Simulation summary

Q: What does r2SCAN-D4//ωB97X-D3(BJ) give for gaseous MoCl3(NCMe)2⁻ (quintet, in loosely held pieces, anion of: bis(acetonitrile)trichloromolybdenum) (remark: the singlet is spin-contaminated, so the true gap may differ much; a ground state's spin is unsure)?
A: The ΔE<sub>elec</sub>(singlet − quintet) is 0.17 eV.